{"compound": "adsorbate-free W(110)", "system": "surface W atom (bonded to 10 W, and to Co of the adsorbate; level with the adsorbate-free surface's top heavy atom; one of 3 alike) beside the adsorbed product of the step Co(C5H5)(CO)* → Co(C5H5)* + CO* (earlier: CoCp(CO)2 dissociates at its bond to CO), coverage 0.88 per nm²", "method": "RPBE ΔSCF on r2SCAN+rVV10 geometries", "remark": "its lab check passed, but had no case like this; the product may have lower forms", "W 4f7/2 binding energy (referenced to the Fermi level, calibrated to one measured line) [eV]": 31.19, "W 4f7/2 binding energy shift relative to the substrate peak [eV]": -0.21}